First-principles data

Crystal & Space group & Theory & CIELAB lightness & CIELAB a* & CIE 1976 b* coordinate & C* (CIELAB color) \\
\hline
VO2Te & C2/m & r²SCAN+U+rVV10 & 76 & 7 & -2 & 7 \\
hexagonal strontium zinc tin silicide Sr$_{2}$Zn$_{2}$SnSi & P$\bar{6}$m2 & r2SCAN & 76 & -4 & 12 & 13 \\
hexagonal intermetallic Y$_{3}$Pd$_{2}$Ag$_{3}$ & P$\bar{6}$2m & r2SCAN & 76 & 3 & 4 & 5 \\
monoclinic La$_{4}$GeP$_{2}$S & P2/m & r²SCAN+rVV10 & 61 & 3 & -2 & 4 \\
CaAl2Sn2 & P-3m1 & r2SCAN & 78 & 1 & -6 & 7 \\
monoclinic intermetallic Ba$_{3}$Cu$_{4}$Ga$_{2}$ & C2/m & r2SCAN & 80 & -3 & 7 & 8 \\
orthorhombic intermetallic Hf$_{2}$Ru$_{3}$Ir$_{3}$ & Pmmm & r2SCAN & 83 & -1 & 11 & 11 \\
orthorhombic scandium silver germanide Sc$_{3}$Ag$_{4}$Ge$_{4}$ & Immm & r2SCAN & 77 & 1 & 0.00 & 1 \\